CTAS (Ca3Al3Si2TaO14), Cd incorporated on the Al sublattice (Cd_Al), sublattice concentration 1/9 by optB88-vdW => net spin magnetic moment per cell 1 μ_B, maximum site-projected spin moment 0.215 μ_B